Computed values

| formula | symmetry | method | result |
|---|---|---|---|
| Sc5Ge2Te2 | Cmce | GGA-PBEsol | cell volume per atom 21.0 Å3/atom |
| Ni9CuO10 | P-1, triclinic | r2SCAN+U | E_form -1.17 eV per atom |